PBEsol (partly with r²SCAN force constants) + T-matrix and Boltzmann transport gives Fe incorporated on the C sublattice (Fe_C) in 3C-silicon carbide (defect charge +1, 1 unpaired spin, Fe shifted off its lattice site, akin to an interstitial-vacancy complex, no phonon scattering by electrons or holes) (remark: the same calculation in r2SCAN missed its lab check on dopants that give free carriers; the defect's scattering is probably a little low; leaves out scattering by the defect's spin or reorientation; may not be converged in the phonon mesh; rough, as it's largely extrapolated to long waves; from a small supercell, whose images affect the defect strongly; rough, as it relaxed to another structure than r2SCAN's; that move may be an artifact of one k-point; sensitive to a small gap between the defect's levels) a lattice thermal conductivity at 300 K (1e21 defects/cm³) of 54.6 W/(m K).